Relaxed structures from a DFT study of the P vacancy at the In core of the perfect 60° dislocation in InP (F-43m)

They can include metastable forms and reference structures, such as a clean host or a free molecule. Learned potentials proposed many of the starting structures, and made any amorphous part.

The defect in the dipole's cell (In288P287, net moment 1 μB), relaxed in r2SCAN:
575
Lattice="19.6787 -20.5315 -0.9592 23.5939 20.5315 0.4259 0 0 16.707" pbc="T T T"
P 23.954 -3.83 -0.061
In 19.055 -2.976 -0.068
In 26.365 -2.962 -0.055
P 16.713 -3.885 0.037
P 21.722 -7.249 0.122
P 29.092 -7.179 0.137
In 24.128 -6.394 0.09
P 31.576 -3.556 0.084
P 21.502 -17.537 0.208
In 23.963 -16.659 0.201
P 24.134 -14.091 0.221
In 26.581 -13.255 0.228
P 26.644 -10.666 0.19
In 21.781 -9.811 0.197
In 29.078 -9.796 0.218
In 16.905 -6.425 0.204
In 31.516 -6.213 0.194
P 11.418 -0.631 0.235
In 16.78 -16.683 0.269
P 16.943 -14.129 0.332
In 19.34 -13.242 0.258
P 19.381 -10.684 0.258
In 14.606 -9.864 0.393
P 14.547 -7.331 0.404
In 34.189 -2.887 0.4
P 12.224 -10.742 0.527
In 12.062 -3.084 0.452
In 9.828 -6.616 0.639
P 42.121 -0.468 0.583
In 37.415 0.435 0.62
P 34.931 -0.401 0.693
In 33.108 4.004 0.75
P 7.412 -7.332 0.766
P 9.803 -4.129 0.799
P 37.968 2.955 0.77
In 5.354 -2.936 0.929
In 35.82 7.264 0.876
P 33.394 6.518 0.975
P 6.033 -0.449 1.138
In 1.304 0.461 1.104
In 31.019 10.685 1.106
In 8.567 0.384 1.161
P 9.21 2.898 1.192
In 28.687 7.321 1.18
P 28.632 9.848 1.217
In 11.796 3.606 1.278
P 11.774 6.255 1.256
P 26.327 6.419 1.324
In 14.19 7.209 1.323
P 14.209 9.827 1.259
P 21.489 9.81 1.348
In 16.646 10.673 1.328
In 23.888 10.689 1.315
P 23.952 13.245 1.347
P 16.725 13.257 1.327
In 26.348 14.142 1.299
P 16.866 2.955 1.447
In 26.499 3.875 1.391
P 19.121 6.388 1.389
In 21.525 7.248 1.38
In 19.172 14.091 1.367
P 19.397 16.654 1.43
P 26.543 16.692 1.392
In 21.855 17.542 1.436
P 14.924 -0.557 1.467
P 24.149 2.964 1.485
In 19.276 3.822 1.481
In 17.266 0.402 1.631
P 22.17 -0.46 1.724
P 29.453 -0.243 1.721
In 24.535 0.428 1.716
P 20.289 -3.847 2.04
In 22.671 -2.986 2
In 31.249 1.55 2.046
P 27.731 -3.727 2.067
In 15.502 -3.008 2.106
In 30.176 -2.768 2.106
P 25.399 -7.216 2.188
In 20.492 -6.399 2.203
In 27.822 -6.326 2.204
P 17.913 -17.574 2.343
In 20.337 -16.662 2.301
P 20.52 -14.102 2.34
In 22.939 -13.227 2.308
P 23 -10.657 2.286
P 30.279 -10.721 2.317
In 18.188 -9.821 2.348
In 25.423 -9.798 2.27
P 18.113 -7.275 2.292
P 32.731 -7.156 2.302
In 15.798 -13.229 2.425
P 15.804 -10.693 2.469
In 13.36 -6.486 2.506
In 35.202 -6.382 2.451
P 13.222 -3.965 2.516
P 35.382 -3.803 2.497
In 11.042 -9.923 2.633
In 37.899 -2.995 2.561
P 11.013 -7.414 2.707
P 38.529 -0.484 2.691
In 40.988 0.427 2.673
In 33.889 0.786 2.726
In 36.834 3.957 2.812
In 6.286 -6.444 2.873
In 8.773 -3.176 2.916
P 34.394 3.276 2.854
P 6.372 -3.91 2.999
P 36.999 6.47 2.954
In 32.253 7.346 3.093
P 2.437 -0.433 3.187
In 4.908 0.46 3.221
P 5.471 2.992 3.247
P 29.888 6.444 3.235
P 32.212 9.86 3.172
P 9.522 -0.734 3.281
In 7.985 3.796 3.276
In 29.902 3.922 3.262
P 8.103 6.382 3.28
In 10.569 7.188 3.331
In 13.006 10.749 3.331
In 27.454 10.711 3.312
In 13.559 0.256 3.431
P 13.141 2.84 3.39
P 15.455 6.369 3.428
In 25.12 7.276 3.41
P 17.864 9.809 3.422
P 25.073 9.825 3.397
In 20.285 10.663 3.437
P 27.486 13.25 3.374
In 22.782 14.108 3.444
P 27.595 2.992 3.527
In 15.56 3.78 3.504
P 22.742 6.393 3.473
In 17.879 7.232 3.468
P 20.365 13.229 3.452
P 23.007 16.665 3.516
In 25.429 17.582 3.492
P 20.534 2.968 3.588
In 22.917 3.839 3.559
In 28.072 0.48 3.749
P 18.548 -0.457 3.762
P 25.755 -0.479 3.839
In 20.921 0.423 3.778
P 23.94 -3.85 4.113
In 19.056 -2.975 4.107
In 26.35 -2.99 4.12
P 16.714 -3.88 4.213
P 21.715 -7.258 4.296
P 29.094 -7.176 4.309
In 24.121 -6.409 4.264
P 31.577 -3.545 4.26
P 21.502 -17.539 4.38
In 16.74 -16.684 4.415
In 23.963 -16.659 4.375
P 24.134 -14.09 4.395
In 26.581 -13.255 4.402
In 19.333 -13.247 4.431
P 19.375 -10.689 4.431
P 26.644 -10.665 4.365
In 21.776 -9.819 4.372
In 29.079 -9.794 4.389
In 16.909 -6.418 4.38
In 31.519 -6.207 4.361
P 11.419 -0.634 4.412
P 16.933 -14.131 4.502
In 14.622 -9.846 4.571
P 14.552 -7.317 4.582
In 12.062 -3.087 4.626
In 34.186 -2.853 4.563
P 12.242 -10.707 4.709
In 9.827 -6.621 4.814
P 42.122 -0.469 4.751
P 34.878 -0.34 4.782
In 37.385 0.453 4.755
P 7.412 -7.342 4.939
P 37.909 2.976 4.885
P 9.803 -4.133 4.974
In 5.355 -2.936 5.106
In 33.434 4.074 5.084
In 35.849 7.311 5.065
P 33.434 6.578 5.179
P 6.033 -0.449 5.314
In 8.568 0.384 5.338
In 1.304 0.459 5.277
In 28.677 7.305 5.34
In 31.019 10.673 5.278
P 9.212 2.899 5.369
P 31.092 3.181 5.363
P 11.776 6.255 5.433
P 14.211 9.827 5.434
P 28.631 9.837 5.377
In 11.799 3.607 5.456
P 26.313 6.422 5.501
In 14.192 7.209 5.501
P 21.491 9.808 5.526
In 16.648 10.672 5.505
In 23.888 10.687 5.492
P 23.953 13.244 5.525
P 16.727 13.258 5.5
In 19.175 14.091 5.544
In 26.349 14.142 5.475
P 14.925 -0.555 5.644
P 16.866 2.955 5.625
In 26.426 3.884 5.607
P 19.122 6.387 5.567
In 21.526 7.246 5.56
P 19.398 16.654 5.604
P 26.544 16.692 5.569
In 21.856 17.54 5.611
P 24.094 2.953 5.679
In 19.275 3.822 5.659
In 17.267 0.403 5.808
P 22.163 -0.468 5.901
P 29.307 -0.425 5.897
In 24.527 0.421 5.894
P 20.285 -3.852 6.216
P 27.681 -3.807 6.245
In 22.668 -2.993 6.176
In 15.503 -3.004 6.283
In 30.12 -2.892 6.293
In 31.396 0.845 6.29
In 25.411 -9.821 6.447
P 25.375 -7.247 6.366
In 20.49 -6.403 6.379
In 27.797 -6.383 6.384
P 17.893 -17.567 6.493
In 20.324 -16.665 6.464
P 20.513 -14.107 6.514
In 22.932 -13.237 6.483
P 22.988 -10.67 6.462
P 30.278 -10.719 6.491
In 18.19 -9.824 6.525
P 18.112 -7.277 6.468
P 32.73 -7.153 6.473
In 15.801 -13.235 6.605
P 15.807 -10.697 6.646
In 35.201 -6.372 6.616
In 13.364 -6.477 6.685
P 13.223 -3.958 6.695
P 35.383 -3.787 6.653
In 37.902 -2.983 6.73
In 11.052 -9.904 6.816
P 38.517 -0.467 6.83
In 40.981 0.433 6.833
P 11.017 -7.398 6.887
In 6.289 -6.448 7.046
In 34.041 0.68 7.002
In 36.936 3.923 7.033
In 8.776 -3.177 7.091
P 37.009 6.448 7.133
P 6.374 -3.913 7.174
P 34.545 3.164 7.15
In 32.261 7.38 7.288
P 2.436 -0.435 7.362
In 4.906 0.461 7.396
P 5.469 2.992 7.421
In 29.895 4.064 7.441
P 29.869 6.566 7.445
P 32.221 9.89 7.355
P 9.523 -0.733 7.457
In 7.984 3.796 7.451
P 8.102 6.383 7.455
In 10.568 7.189 7.506
In 27.457 10.705 7.481
In 13.005 10.751 7.505
P 27.488 13.246 7.546
In 13.561 0.258 7.608
P 13.146 2.842 7.569
P 15.459 6.37 7.607
In 17.883 7.231 7.649
In 25.12 7.28 7.597
P 17.867 9.808 7.599
P 25.074 9.827 7.576
In 20.289 10.662 7.617
P 20.366 13.228 7.63
In 22.783 14.107 7.622
P 27.637 3.006 7.686
In 15.567 3.782 7.686
P 22.743 6.392 7.655
P 23.006 16.665 7.693
In 25.43 17.579 7.67
P 20.519 2.963 7.775
In 22.895 3.838 7.759
P 18.545 -0.459 7.94
P 25.753 -0.48 8.018
In 20.918 0.419 7.956
In 28.068 0.488 7.952
P 23.934 -3.852 8.291
In 19.055 -2.977 8.284
In 26.345 -2.997 8.297
In 24.118 -6.413 8.443
P 16.713 -3.881 8.39
P 31.574 -3.571 8.442
P 21.491 -17.536 8.55
In 23.956 -16.662 8.549
P 26.641 -10.674 8.543
In 21.777 -9.819 8.55
P 21.712 -7.259 8.475
P 29.091 -7.193 8.489
In 31.517 -6.227 8.542
In 16.801 -16.681 8.61
P 24.13 -14.094 8.572
In 26.578 -13.261 8.579
In 19.341 -13.243 8.61
P 19.378 -10.687 8.61
In 29.077 -9.807 8.568
In 16.91 -6.419 8.557
P 11.419 -0.629 8.589
P 16.946 -14.127 8.683
In 14.626 -9.846 8.747
In 34.201 -2.899 8.748
P 14.554 -7.317 8.759
In 12.064 -3.081 8.806
P 12.247 -10.711 8.886
P 42.114 -0.461 8.917
In 9.829 -6.612 8.994
P 35.009 -0.426 9.03
In 37.473 0.435 8.958
P 7.414 -7.331 9.12
P 37.997 2.956 9.103
P 9.805 -4.125 9.153
In 35.861 7.305 9.238
In 5.354 -2.936 9.279
In 33.45 4.067 9.27
In 1.299 0.462 9.448
P 33.445 6.571 9.354
P 6.03 -0.449 9.49
In 8.565 0.384 9.514
P 9.209 2.898 9.544
P 31.097 3.194 9.488
In 28.66 7.36 9.55
In 31.023 10.685 9.462
In 11.796 3.607 9.631
P 11.774 6.256 9.608
P 14.209 9.828 9.609
P 28.624 9.88 9.572
P 19.128 6.388 9.749
P 26.319 6.418 9.682
In 14.19 7.21 9.676
In 21.534 7.245 9.746
P 21.495 9.808 9.706
In 16.646 10.677 9.677
In 23.895 10.686 9.676
P 23.955 13.243 9.704
P 16.723 13.263 9.669
In 19.171 14.097 9.716
In 26.353 14.133 9.653
P 26.545 16.686 9.746
P 14.927 -0.552 9.821
P 16.876 2.959 9.81
In 26.453 3.875 9.777
P 19.395 16.662 9.775
In 21.855 17.547 9.785
P 24.115 2.955 9.859
In 19.289 3.823 9.857
In 17.269 0.405 9.988
P 22.162 -0.467 10.08
P 29.319 -0.426 10.074
In 24.526 0.42 10.074
P 20.284 -3.851 10.394
P 27.68 -3.808 10.422
In 22.665 -2.993 10.354
In 31.423 0.847 10.376
P 25.374 -7.248 10.543
In 15.506 -3.003 10.461
In 30.12 -2.9 10.469
P 22.989 -10.669 10.641
In 25.411 -9.822 10.624
P 18.111 -7.277 10.646
In 20.49 -6.402 10.557
In 27.797 -6.386 10.56
P 17.921 -17.57 10.695
In 20.343 -16.663 10.653
P 20.517 -14.105 10.694
In 22.935 -13.236 10.662
P 30.276 -10.727 10.67
In 18.191 -9.823 10.703
P 32.729 -7.165 10.655
In 15.805 -13.235 10.784
P 15.809 -10.697 10.823
In 35.202 -6.394 10.8
P 35.39 -3.816 10.844
In 13.367 -6.477 10.862
P 13.226 -3.956 10.872
In 37.906 -2.995 10.913
In 11.055 -9.905 10.99
P 38.563 -0.488 11.039
In 41.011 0.431 11.024
P 11.02 -7.399 11.063
In 6.286 -6.437 11.224
In 34.054 0.669 11.157
In 36.957 3.921 11.21
In 8.774 -3.173 11.27
P 34.571 3.15 11.321
P 37.013 6.447 11.31
P 6.372 -3.904 11.351
P 2.428 -0.431 11.537
In 32.273 7.372 11.467
P 32.226 9.885 11.531
P 9.522 -0.73 11.635
In 4.902 0.46 11.572
P 5.464 2.991 11.596
In 7.98 3.793 11.627
In 29.926 4.058 11.596
P 8.1 6.379 11.632
P 29.879 6.562 11.617
P 13.141 2.843 11.744
In 10.567 7.183 11.684
In 13.004 10.742 11.684
In 27.458 10.709 11.687
P 27.488 13.249 11.735
In 13.56 0.259 11.784
P 15.456 6.372 11.782
P 22.756 6.39 11.84
In 17.879 7.236 11.823
In 25.135 7.269 11.784
P 17.863 9.814 11.773
P 25.079 9.82 11.76
In 20.285 10.668 11.79
P 20.362 13.235 11.803
In 22.781 14.113 11.797
In 25.429 17.582 11.843
P 27.667 3.005 11.865
In 15.56 3.783 11.86
P 23.004 16.671 11.867
P 20.566 2.975 11.966
In 22.963 3.837 11.968
P 18.552 -0.453 12.119
In 20.926 0.427 12.137
In 28.081 0.487 12.13
P 25.761 -0.476 12.191
P 23.935 -3.849 12.468
In 19.059 -2.971 12.463
In 26.346 -2.994 12.475
In 24.118 -6.41 12.62
P 16.718 -3.878 12.568
P 31.576 -3.573 12.617
P 21.502 -17.538 12.737
In 23.963 -16.662 12.73
P 26.641 -10.673 12.72
In 21.776 -9.818 12.728
In 29.077 -9.806 12.746
P 21.712 -7.258 12.652
P 29.09 -7.192 12.667
In 16.912 -6.417 12.735
In 31.518 -6.229 12.72
In 16.793 -16.683 12.797
P 24.133 -14.094 12.751
In 26.58 -13.26 12.757
In 19.34 -13.244 12.789
P 19.377 -10.687 12.789
P 11.419 -0.628 12.766
P 16.944 -14.129 12.864
In 14.627 -9.848 12.923
P 14.556 -7.318 12.936
In 34.202 -2.905 12.926
In 12.064 -3.081 12.982
P 12.249 -10.714 13.06
P 42.121 -0.465 13.115
In 37.472 0.433 13.135
In 9.83 -6.613 13.169
P 35.01 -0.434 13.196
P 7.413 -7.325 13.293
P 9.805 -4.126 13.329
P 37.984 2.956 13.297
In 33.466 4.038 13.43
In 35.85 7.301 13.411
In 5.353 -2.935 13.46
P 33.442 6.553 13.537
In 1.304 0.46 13.634
In 31.019 10.694 13.627
P 6.028 -0.447 13.667
In 8.564 0.384 13.691
P 9.207 2.899 13.721
P 31.107 3.193 13.66
In 28.695 7.31 13.746
In 11.794 3.606 13.809
P 11.773 6.255 13.787
P 14.208 9.827 13.789
P 28.639 9.844 13.761
In 23.889 10.69 13.848
In 26.348 14.144 13.832
P 19.123 6.391 13.921
P 26.341 6.41 13.872
In 14.189 7.209 13.854
In 21.528 7.251 13.916
P 21.49 9.813 13.879
In 16.646 10.672 13.857
P 23.952 13.247 13.878
P 16.725 13.257 13.855
In 19.172 14.093 13.897
P 26.542 16.694 13.923
P 14.926 -0.553 13.997
P 16.869 2.958 13.98
In 19.278 3.825 14.017
In 26.616 3.876 14.027
P 19.397 16.657 13.96
In 21.856 17.545 13.965
P 24.233 2.983 14.07
In 17.268 0.405 14.163
P 22.181 -0.451 14.258
P 29.305 -0.429 14.254
In 24.547 0.437 14.251
In 22.675 -2.98 14.533
In 31.421 0.832 14.495
P 20.293 -3.844 14.572
P 27.681 -3.804 14.598
In 15.505 -3.003 14.638
In 30.12 -2.894 14.64
P 25.375 -7.244 14.72
In 20.493 -6.396 14.735
In 27.796 -6.38 14.737
In 20.34 -16.664 14.832
In 22.936 -13.234 14.84
P 22.99 -10.668 14.817
P 30.277 -10.721 14.85
In 25.412 -9.818 14.801
P 18.114 -7.275 14.824
P 32.729 -7.157 14.837
P 17.916 -17.572 14.879
P 20.518 -14.105 14.872
In 18.189 -9.822 14.882
In 15.799 -13.237 14.962
P 15.805 -10.699 15.002
In 13.368 -6.475 15.037
In 35.202 -6.387 14.982
P 13.225 -3.956 15.048
P 35.387 -3.808 15.031
In 37.903 -2.992 15.094
In 11.061 -9.899 15.162
P 11.021 -7.395 15.239
P 38.535 -0.481 15.235
In 40.992 0.43 15.211
In 34.033 0.652 15.31
In 6.287 -6.443 15.403
In 8.774 -3.175 15.446
In 36.928 3.92 15.403
P 6.372 -3.909 15.528
P 34.538 3.133 15.512
P 37.004 6.443 15.485
In 32.258 7.42 15.628
P 2.435 -0.432 15.719
P 32.227 9.919 15.701
P 9.521 -0.733 15.811
In 4.906 0.461 15.753
P 5.469 2.992 15.778
In 7.983 3.796 15.806
P 8.101 6.382 15.811
P 29.918 6.488 15.817
P 13.141 2.841 15.92
In 10.568 7.188 15.863
In 25.127 7.278 15.95
P 25.075 9.827 15.93
In 13.004 10.748 15.863
In 27.457 10.71 15.85
P 27.486 13.25 15.907
In 13.559 0.257 15.961
In 15.559 3.782 16.034
In 30.343 3.98 16.023
P 15.454 6.37 15.959
P 22.748 6.393 16.006
In 17.878 7.233 15.998
P 17.863 9.81 15.952
In 20.284 10.665 15.967
P 20.363 13.231 15.982
In 22.781 14.11 15.974
P 23.005 16.667 16.047
In 25.428 17.584 16.023
P 20.54 2.969 16.121
P 27.93 3.066 16.129
In 22.924 3.838 16.099
P 18.549 -0.457 16.293
In 20.922 0.424 16.309
In 28.11 0.52 16.335
P 25.788 -0.442 16.37
